Simulation summary

InGaMgO4 (R3m, rhombohedral) was studied in MS2, where its electron effective mass m* equals 0.25 m₀.
Within SCAN, LaYCu2O4 (P-3m1, trigonal) is found to have an electron effective mass m* of 0.84 m₀.
Within r2SCAN meta-GGA, Pb3SnTe4 (C2/m, monoclinic) (+0.5% (001) biaxial strain) is found to have an electron effective mass m* of 0.15 m₀.
Mn2GeI6 (C2/m) was studied in HISS, where its electron effective mass m* equals 0.46 m₀.